Relaxed structures from a DFT study of interstitial V at the 90° Shockley partial in Si (Fd-3m)

They can include metastable forms and reference structures, such as a clean host or a free molecule. Learned potentials proposed many of the starting structures, and made any amorphous part.

The defect in the dipole's cell (Si576V, net moment 5 μB), relaxed in r2SCAN:
577
Lattice="18.8602 -18.9094 0.0129 21.0645 18.9094 -0.0214 0 0 15.3992" pbc="T T T"
Si 19.639 -16.15 0.016
Si 21.827 -15.349 0.018
Si 15.069 -12.998 0.013
Si 21.736 -12.993 0.013
Si 17.291 -12.203 0.015
Si 23.921 -12.166 0.012
Si 10.549 -9.866 0.015
Si 17.262 -9.838 0.012
Si 23.895 -9.826 0.008
Si 19.488 -9.053 0.011
Si 19.52 -6.693 0.011
Si 26.115 -6.714 0
Si 28.343 -6.007 0.024
Si 8.26 -5.883 0.009
Si 15.071 -5.897 0.005
Si 21.747 -5.903 0.008
Si 28.388 -3.691 0.037
Si 15.169 -3.531 0.004
Si 21.851 -3.544 0.009
Si 3.68 -2.756 0.018
Si 17.443 -2.757 0.005
Si 24.083 -2.754 -0.002
V 28.724 -1.194 0.045
Si 17.737 -0.407 0.015
Si 1.081 0.397 0.026
Si 19.975 0.399 0
Si 20.258 2.748 0.008
Si 34.01 2.704 0.011
Si 7.339 2.79 0.001
Si 13.744 2.892 0.017
Si 29.326 3.432 0.041
Si 22.506 3.547 0.009
Si 36.221 3.547 0.001
Si 15.953 3.603 0.007
Si 29.358 5.829 0.019
Si 16.016 5.938 0.009
Si 22.616 5.906 0.006
Si 31.607 6.641 -0.003
Si 18.226 6.71 0.004
Si 24.86 6.683 0.011
Si 24.891 9.05 0.005
Si 11.646 9.058 -0.01
Si 18.248 9.056 0.004
Si 13.851 9.821 0.023
Si 27.128 9.829 0.013
Si 20.456 9.85 -0.002
Si 20.422 12.206 -0.005
Si 27.103 12.205 0
Si 16.024 12.937 -0.014
Si 22.63 12.997 -0.006
Si 22.536 15.356 -0.009
Si 18.105 16.134 -0.013
Si 30.652 -2.92 0.14
Si 3.347 -0.397 0.079
Si 7.629 0.427 0.07
Si 13.831 12.153 0.053
Si 13.348 0.611 0.263
Si 31.174 -0.604 0.648
Si 11.135 0.615 1.254
Si 33.354 -0.614 1.675
Si 11.721 -3.425 1.805
Si 10.578 2.866 1.76
Si 16.322 -16.145 1.938
Si 18.523 -15.345 1.942
Si 18.422 -12.988 1.937
Si 25.024 -12.961 1.923
Si 13.896 -12.254 1.936
Si 20.63 -12.198 1.936
Si 13.894 -9.862 1.929
Si 20.598 -9.842 1.933
Si 27.187 -9.823 1.908
Si 16.133 -9.062 1.938
Si 29.409 -9.109 1.931
Si 9.431 -9.041 1.942
Si 22.806 -9.042 1.934
Si 29.411 -6.791 1.948
Si 16.168 -6.687 1.941
Si 22.836 -6.691 1.932
Si 9.436 -6.637 1.929
Si 18.415 -5.908 1.937
Si 25.052 -5.908 1.925
Si 11.688 -5.824 1.868
Si 25.151 -3.555 1.914
Si 4.834 -3.533 1.947
Si 18.52 -3.544 1.941
Si 33.762 -2.902 1.93
Si 20.771 -2.752 1.933
Si 27.361 -2.763 1.948
Si 14.058 -2.702 1.908
Si 21.034 -0.399 1.924
Si 23.299 0.398 1.881
Si 37.709 0.404 1.909
Si 23.613 2.746 1.925
Si 4.075 2.761 1.933
Si 16.966 2.754 1.937
Si 32.73 3.386 1.927
Si 19.192 3.547 1.935
Si 25.903 3.504 1.928
Si 6.226 3.607 1.904
Si 12.712 3.728 1.921
Si 32.72 5.802 1.919
Si 19.297 5.902 1.93
Si 25.984 5.878 1.93
Si 12.736 6.034 1.931
Si 14.951 6.736 1.934
Si 21.52 6.7 1.93
Si 8.342 6.765 1.862
Si 28.267 9.03 1.937
Si 14.955 9.063 1.944
Si 21.555 9.06 1.927
Si 17.154 9.846 1.929
Si 23.779 9.85 1.927
Si 17.119 12.189 1.926
Si 23.755 12.214 1.923
Si 19.31 12.989 1.921
Si 25.979 13.01 1.925
Si 19.212 15.339 1.912
Si 21.397 16.144 1.914
Si 21.081 18.503 1.923
Si 31.599 -6.014 2.017
Si 7.058 -2.706 1.955
Si 14.529 -0.374 2.01
Si 27.486 -0.354 1.985
Si 4.478 0.414 1.999
Si 16.746 0.4 1.963
Si 30.382 2.641 2.016
Si 28.249 6.63 1.959
Si 31.589 -3.688 2.106
Si 6.792 -0.339 2.106
Si 29.763 0.346 2.284
Si 11.234 -0.343 3.462
Si 34.264 0.342 3.682
Si 9.468 3.682 3.695
Si 26.09 -9.068 3.839
Si 12.776 -9.032 3.846
Si 26.094 -6.74 3.849
Si 12.793 -6.632 3.824
Si 24.084 -2.763 3.844
Si 10.66 -2.649 3.753
Si 24.267 -0.406 3.843
Si 36.573 -0.416 3.782
Si 1.102 0.406 3.843
Si 33.986 2.707 3.825
Si 13.685 2.78 3.828
Si 36.21 3.533 3.833
Si 9.45 6.006 3.764
Si 24.872 6.693 3.85
Si 18.238 9.038 3.85
Si 24.908 9.067 3.848
Si 20.414 12.196 3.847
Si 27.147 12.254 3.845
Si 22.62 12.988 3.845
Si 22.52 15.344 3.839
Si 18.114 16.147 3.837
Si 19.646 -16.145 3.867
Si 21.832 -15.342 3.869
Si 15.064 -13.01 3.856
Si 21.734 -12.991 3.861
Si 17.288 -12.213 3.86
Si 23.926 -12.194 3.857
Si 10.547 -9.871 3.862
Si 23.891 -9.85 3.855
Si 17.263 -9.849 3.858
Si 19.488 -9.061 3.858
Si 19.523 -6.701 3.857
Si 28.306 -6.031 3.852
Si 15.055 -5.871 3.863
Si 21.747 -5.905 3.856
Si 8.323 -5.803 3.863
Si 28.33 -3.72 3.854
Si 21.854 -3.551 3.851
Si 34.826 -3.613 3.882
Si 15.129 -3.494 3.87
Si 8.311 -3.388 3.853
Si 3.656 -2.765 3.862
Si 17.422 -2.744 3.868
Si 3.334 -0.405 3.868
Si 17.718 -0.394 3.926
Si 13.431 0.424 3.902
Si 19.986 0.398 3.881
Si 26.467 0.406 3.886
Si 20.269 2.749 3.858
Si 26.981 2.725 3.891
Si 7.294 2.892 3.856
Si 22.518 3.545 3.851
Si 15.902 3.552 3.858
Si 29.356 5.82 3.912
Si 15.994 5.903 3.858
Si 22.627 5.909 3.85
Si 31.607 6.635 3.853
Si 18.208 6.688 3.853
Si 11.644 6.767 3.854
Si 11.642 9.086 3.863
Si 13.858 9.813 3.876
Si 20.445 9.84 3.851
Si 27.15 9.862 3.854
Si 13.845 12.136 3.906
Si 16.023 12.954 3.861
Si 30.463 -2.862 4.021
Si 29.327 3.418 3.972
Si 7.703 0.602 4.122
Si 29.898 -0.61 4.499
Si 9.907 0.606 5.123
Si 27.709 -0.616 5.559
Si 10.445 2.85 5.628
Si 11.711 -3.435 5.739
Si 33.42 -0.43 5.707
Si 37.699 0.397 5.703
Si 8.357 6.748 5.713
Si 21.104 18.512 5.741
Si 16.299 -16.154 5.784
Si 18.507 -15.356 5.791
Si 18.413 -12.997 5.788
Si 25.023 -12.944 5.795
Si 13.94 -12.206 5.782
Si 20.622 -12.207 5.788
Si 20.588 -9.852 5.786
Si 13.915 -9.83 5.769
Si 27.195 -9.828 5.759
Si 22.796 -9.059 5.78
Si 29.4 -9.062 5.792
Si 9.43 -9.046 5.788
Si 16.151 -9.048 5.781
Si 16.182 -6.681 5.778
Si 22.819 -6.713 5.782
Si 29.397 -6.739 5.799
Si 9.434 -6.645 5.785
Si 31.603 -6.001 5.836
Si 18.427 -5.906 5.781
Si 25.029 -5.942 5.776
Si 11.682 -5.832 5.763
Si 25.092 -3.607 5.779
Si 4.819 -3.55 5.778
Si 18.535 -3.547 5.78
Si 27.301 -2.898 5.77
Si 20.786 -2.752 5.78
Si 33.705 -2.793 5.779
Si 7.028 -2.708 5.769
Si 14.019 -2.697 5.818
Si 21.054 -0.401 5.8
Si 4.318 0.409 5.82
Si 16.587 0.406 5.849
Si 23.287 0.408 5.79
Si 16.954 2.748 5.785
Si 4.079 2.773 5.781
Si 23.596 2.758 5.786
Si 19.187 3.539 5.78
Si 25.868 3.544 5.794
Si 32.858 3.509 5.784
Si 6.236 3.63 5.8
Si 12.658 3.58 5.755
Si 12.704 5.925 5.763
Si 19.295 5.898 5.778
Si 25.969 5.907 5.786
Si 32.784 5.882 5.773
Si 14.916 6.692 5.783
Si 21.522 6.691 5.776
Si 28.229 6.667 5.807
Si 14.939 9.031 5.796
Si 21.555 9.052 5.774
Si 28.258 9.052 5.785
Si 17.146 9.815 5.775
Si 23.779 9.839 5.774
Si 17.124 12.156 5.771
Si 23.75 12.203 5.768
Si 19.307 12.989 5.77
Si 25.972 12.995 5.769
Si 19.22 15.346 5.764
Si 21.407 16.149 5.765
Si 31.58 -3.678 5.888
Si 6.526 -0.374 5.882
Si 14.264 -0.336 5.948
Si 30.635 2.679 5.882
Si 31.233 0.37 6.141
Si 9.813 -0.374 7.309
Si 10.409 -2.682 7.596
Si 24.453 -0.408 7.649
Si 26.776 0.338 7.562
Si 34.516 0.372 7.598
Si 9.464 3.675 7.587
Si 9.442 5.998 7.64
Si 19.641 -16.148 7.717
Si 21.828 -15.347 7.718
Si 15.072 -12.995 7.713
Si 21.738 -12.99 7.713
Si 17.293 -12.201 7.715
Si 23.923 -12.161 7.711
Si 10.55 -9.864 7.715
Si 17.263 -9.836 7.712
Si 23.9 -9.819 7.708
Si 12.786 -9.052 7.696
Si 19.489 -9.051 7.711
Si 26.107 -9.038 7.685
Si 12.815 -6.667 7.674
Si 19.522 -6.691 7.711
Si 26.129 -6.698 7.7
Si 8.26 -5.883 7.709
Si 15.072 -5.897 7.705
Si 21.75 -5.901 7.709
Si 28.341 -5.931 7.723
Si 28.386 -3.586 7.734
Si 34.812 -3.633 7.678
Si 8.185 -3.509 7.697
Si 15.17 -3.531 7.704
Si 21.856 -3.541 7.711
Si 3.682 -2.755 7.718
Si 17.445 -2.757 7.706
Si 24.091 -2.751 7.703
Si 17.737 -0.407 7.718
Si 36.726 -0.41 7.659
Si 1.084 0.398 7.728
Si 19.975 0.399 7.705
Si 20.258 2.748 7.709
Si 27.024 2.7 7.673
Si 34.016 2.706 7.711
Si 7.339 2.791 7.7
Si 13.744 2.891 7.716
Si 29.333 3.437 7.741
Si 22.507 3.547 7.71
Si 36.225 3.549 7.702
Si 15.953 3.603 7.707
Si 29.361 5.833 7.718
Si 16.016 5.937 7.708
Si 22.616 5.906 7.706
Si 31.61 6.645 7.697
Si 11.646 6.739 7.681
Si 18.226 6.71 7.703
Si 24.858 6.688 7.712
Si 11.644 9.062 7.688
Si 18.249 9.056 7.703
Si 24.891 9.053 7.705
Si 13.851 9.821 7.719
Si 27.128 9.831 7.712
Si 20.456 9.851 7.698
Si 13.83 12.153 7.747
Si 20.423 12.207 7.694
Si 27.103 12.206 7.699
Si 16.022 12.941 7.685
Si 22.631 12.999 7.694
Si 22.539 15.357 7.691
Si 18.107 16.135 7.685
Si 30.6 -2.857 7.846
Si 3.349 -0.397 7.779
Si 7.629 0.428 7.77
Si 13.347 0.609 7.963
Si 31.141 -0.61 8.321
Si 11.134 0.615 8.954
Si 33.335 -0.607 9.353
Si 11.72 -3.425 9.505
Si 10.577 2.866 9.459
Si 16.323 -16.146 9.64
Si 18.524 -15.344 9.642
Si 18.423 -12.988 9.637
Si 25.024 -12.959 9.622
Si 13.897 -12.254 9.636
Si 20.63 -12.197 9.636
Si 13.894 -9.862 9.629
Si 20.599 -9.841 9.633
Si 27.187 -9.82 9.606
Si 16.134 -9.062 9.638
Si 29.405 -9.097 9.624
Si 9.431 -9.041 9.642
Si 22.807 -9.04 9.634
Si 29.402 -6.778 9.631
Si 16.169 -6.686 9.641
Si 22.838 -6.69 9.633
Si 9.436 -6.636 9.629
Si 18.416 -5.907 9.638
Si 25.053 -5.905 9.626
Si 11.688 -5.824 9.568
Si 25.147 -3.552 9.63
Si 4.834 -3.533 9.647
Si 18.522 -3.543 9.641
Si 33.754 -2.896 9.62
Si 20.774 -2.751 9.634
Si 14.058 -2.703 9.608
Si 21.05 -0.399 9.621
Si 27.62 -0.419 9.602
Si 23.324 0.393 9.575
Si 37.71 0.404 9.61
Si 23.62 2.744 9.622
Si 4.075 2.761 9.633
Si 16.966 2.755 9.637
Si 32.734 3.387 9.628
Si 19.191 3.547 9.635
Si 25.912 3.499 9.619
Si 6.226 3.608 9.604
Si 12.712 3.727 9.62
Si 32.721 5.802 9.619
Si 19.296 5.902 9.63
Si 25.987 5.874 9.623
Si 12.736 6.034 9.627
Si 14.951 6.735 9.632
Si 21.52 6.701 9.629
Si 8.342 6.767 9.561
Si 28.266 9.032 9.635
Si 14.956 9.061 9.639
Si 21.555 9.06 9.626
Si 17.154 9.846 9.627
Si 23.779 9.852 9.626
Si 17.12 12.189 9.622
Si 23.755 12.216 9.623
Si 19.31 12.99 9.619
Si 25.979 13.01 9.625
Si 19.214 15.34 9.61
Si 21.398 16.145 9.613
Si 21.082 18.503 9.623
Si 31.598 -6.022 9.708
Si 27.364 -2.778 9.663
Si 7.058 -2.705 9.655
Si 14.527 -0.375 9.71
Si 4.478 0.415 9.7
Si 16.743 0.401 9.663
Si 30.386 2.651 9.722
Si 28.25 6.633 9.657
Si 31.586 -3.701 9.769
Si 6.792 -0.339 9.806
Si 29.83 0.342 9.979
Si 11.233 -0.343 11.162
Si 34.25 0.331 11.371
Si 9.467 3.681 11.394
Si 26.091 -9.068 11.538
Si 12.776 -9.032 11.546
Si 26.096 -6.74 11.55
Si 12.793 -6.632 11.524
Si 10.66 -2.649 11.453
Si 24.3 -0.402 11.539
Si 36.564 -0.417 11.478
Si 1.1 0.405 11.545
Si 26.516 0.392 11.491
Si 33.983 2.698 11.526
Si 13.685 2.781 11.527
Si 22.521 3.544 11.546
Si 36.206 3.529 11.533
Si 22.627 5.908 11.548
Si 9.45 6.005 11.462
Si 24.873 6.691 11.544
Si 11.644 6.767 11.549
Si 18.237 9.038 11.549
Si 24.909 9.066 11.545
Si 20.413 12.196 11.546
Si 27.146 12.254 11.545
Si 22.62 12.988 11.545
Si 22.518 15.344 11.539
Si 18.112 16.146 11.532
Si 19.646 -16.145 11.567
Si 21.832 -15.342 11.569
Si 15.063 -13.013 11.556
Si 21.734 -12.991 11.561
Si 17.287 -12.215 11.56
Si 23.926 -12.194 11.556
Si 10.547 -9.871 11.562
Si 23.892 -9.85 11.555
Si 17.263 -9.85 11.558
Si 19.488 -9.06 11.557
Si 19.524 -6.7 11.557
Si 28.31 -6.036 11.551
Si 15.055 -5.871 11.563
Si 21.749 -5.903 11.556
Si 8.323 -5.803 11.563
Si 28.342 -3.726 11.566
Si 34.824 -3.614 11.57
Si 15.128 -3.494 11.569
Si 21.856 -3.548 11.555
Si 8.311 -3.388 11.553
Si 3.655 -2.765 11.563
Si 24.084 -2.756 11.552
Si 17.422 -2.744 11.566
Si 3.333 -0.405 11.569
Si 17.72 -0.394 11.622
Si 13.429 0.424 11.601
Si 19.99 0.397 11.574
Si 20.271 2.749 11.556
Si 26.985 2.718 11.583
Si 7.294 2.892 11.555
Si 15.901 3.553 11.557
Si 29.355 5.823 11.611
Si 15.993 5.904 11.558
Si 31.607 6.634 11.553
Si 18.208 6.688 11.553
Si 11.641 9.085 11.553
Si 13.86 9.807 11.571
Si 20.445 9.84 11.551
Si 27.15 9.862 11.553
Si 13.847 12.127 11.597
Si 16.023 12.953 11.556
Si 30.484 -2.883 11.696
Si 29.323 3.425 11.673
Si 7.703 0.602 11.822
Si 29.943 -0.628 12.166
Si 9.906 0.606 12.823
Si 27.744 -0.603 13.183
Si 10.445 2.85 13.327
Si 11.711 -3.435 13.438
Si 33.412 -0.441 13.405
Si 37.689 0.394 13.402
Si 8.356 6.744 13.412
Si 21.097 18.51 13.441
Si 16.297 -16.156 13.484
Si 18.506 -15.357 13.49
Si 18.412 -12.998 13.488
Si 25.022 -12.946 13.495
Si 13.936 -12.211 13.481
Si 20.622 -12.207 13.487
Si 20.589 -9.851 13.485
Si 13.913 -9.834 13.469
Si 27.194 -9.833 13.457
Si 16.149 -9.05 13.48
Si 22.798 -9.057 13.479
Si 29.403 -9.079 13.489
Si 9.429 -9.047 13.488
Si 29.407 -6.759 13.486
Si 16.181 -6.683 13.477
Si 22.823 -6.709 13.482
Si 9.434 -6.646 13.484
Si 31.611 -6.021 13.531
Si 18.426 -5.907 13.48
Si 25.035 -5.935 13.475
Si 11.681 -5.832 13.462
Si 4.818 -3.551 13.478
Si 25.108 -3.596 13.482
Si 18.533 -3.548 13.479
Si 27.325 -2.89 13.481
Si 20.782 -2.751 13.479
Si 33.715 -2.8 13.474
Si 7.028 -2.709 13.469
Si 14.019 -2.696 13.518
Si 21.056 -0.4 13.491
Si 4.318 0.408 13.52
Si 16.588 0.406 13.546
Si 23.289 0.41 13.475
Si 16.954 2.748 13.484
Si 4.078 2.772 13.481
Si 23.596 2.758 13.483
Si 19.188 3.539 13.478
Si 25.867 3.542 13.483
Si 32.847 3.497 13.483
Si 6.235 3.629 13.499
Si 12.658 3.581 13.454
Si 12.704 5.926 13.461
Si 19.295 5.899 13.477
Si 25.968 5.905 13.48
Si 32.779 5.873 13.473
Si 14.916 6.693 13.483
Si 21.522 6.69 13.474
Si 28.227 6.667 13.506
Si 14.938 9.032 13.496
Si 21.555 9.051 13.473
Si 28.258 9.051 13.485
Si 17.145 9.815 13.475
Si 23.78 9.837 13.472
Si 17.122 12.156 13.468
Si 23.75 12.201 13.467
Si 19.305 12.988 13.469
Si 25.972 12.994 13.469
Si 19.215 15.345 13.462
Si 21.403 16.148 13.464
Si 31.597 -3.702 13.561
Si 6.526 -0.374 13.582
Si 14.265 -0.335 13.647
Si 30.619 2.669 13.583
Si 31.214 0.357 13.856
Si 9.813 -0.374 15.008
Si 10.409 -2.682 15.295
Si 26.68 0.385 15.268
Si 34.504 0.369 15.297
Si 9.464 3.674 15.286
Si 9.442 5.997 15.34
Si 12.785 -9.054 15.396
Si 26.103 -9.052 15.384
Si 12.815 -6.668 15.373
Si 34.81 -3.638 15.379
Si 8.185 -3.51 15.397
Si 24.408 -0.409 15.355
Si 36.716 -0.412 15.362
Si 27.009 2.72 15.378
Si 11.647 6.736 15.382
